Simulation summary

Crystal; Symmetry; Case; Theory; Calculated VBM–CBM gap [eV]
TiSiGe; Fdd2; (010) surface, 10.8 Å film; WC; 0.00
MgGa2; P63/mmc; (0001) surface, 10.2 Å film; mBEEF; 0.00
Pt₃Au (110) surface; No. 47; slab thickness = 6.9 Å; TASK; 0.00
La3Co3Sb; P63/m; -; N12; 0.00